Q: What does r²SCAN give for a Ga atom (neighbours O at 1.85, 1.88, 1.92, 1.92 and 2.09 Å; nearest metal Ga at 2.88 Å; 4.54 Å from the defect) at an O vacancy (charge +1; the missing O was bonded to 2 Ga; nearest metals Ga at 1.7 Å, Ga at 1.9 Å, Ga at 3.0 Å, Ga at 3.5 Å and Ga at 3.6 Å) in a-Ga2O3 (remark: not checked against measurements; a learned potential made the glass; this method's Ga and In couplings were 30 to 70% too small in two measured radicals; the isotropic part lacks core polarization; this form is never the stable one in HSE06)?
A: The Ga-69 isotropic HFCC is 21.8 MHz, the gallium-69 principal hyperfine value of least magnitude is 20.6 MHz, the intermediate-magnitude ⁶⁹Ga A-tensor principal component is 20.9 MHz and the largest-magnitude principal value of the ⁶⁹Ga hyperfine tensor is 24.0 MHz.

Task: estimate the HSE06 on r2SCAN geometries result for a Ga atom (neighbours O at 1.79, 1.83 and 1.88 Å; nearest metal Zn at 2.91 Å; 1.81 Å from the defect) at an O vacancy (charge +1; the missing O was bonded to 1 In, 1 Ga and 1 Zn; nearest metals Ga at 1.8 Å, In at 2.1 Å, Zn at 2.7 Å, Zn at 3.0 Å and Ga at 3.4 Å) in a-InGaZnO4 (remark: not checked against measurements; a learned potential made the glass; this method's Ga and In couplings were 30 to 70% too small in two measured radicals; the isotropic part lacks core polarization; this form is never the stable one in HSE06).
Answer: Ga-69 isotropic HFCC 791 MHz, gallium-69 principal hyperfine value of least magnitude 745 MHz, intermediate-magnitude ⁶⁹Ga A-tensor principal component 750 MHz and largest-magnitude principal value of the ⁶⁹Ga hyperfine tensor 877 MHz